Computed values

Q: What does HSE06 hybrid DFT give for Cu1 Ru3 Y2 in R3̄m?
A: The average DOS within approximately ±0.2 eV of the Fermi level is 0.509 states/eV per atom.